LAK on r2SCAN geometries gives an O atom (bonded to 1 In and 2 Ga; to 1 In, 2 Ga and 1 Zn without the defect; 2.63 Å from the defect) at interstitial H (charge -1; as H on metal; nearest metals Zn at 1.6 Å, In at 1.8 Å, In at 3.4 Å, In at 3.4 Å and Zn at 3.4 Å) in amorphous InGaZnO4 (cooled at 3 K/ps) (remark: such values missed their lab check; a learned potential made the glass; usually not the lowest form at this charge; includes a lasting rearrangement of the glass) a ¹⁷O quadrupolar coupling constant C_Q of 4.11 MHz.